DFT results

WMoN2 (space group P-3m1, no. 164), +3% strain applied along the [1-100] axis by PET-OMAD-S (machine-learned potential) → average volume per atom 10.0 Å^3/atom
Pd2Ni3 (space group I4/mmm, no. 139) by SevenNet-0 (machine-learned potential) (remark: doubtful: it relaxed to a cell whose proportions differ from the given one's by over 8%) → average volume per atom 12.8 Å^3/atom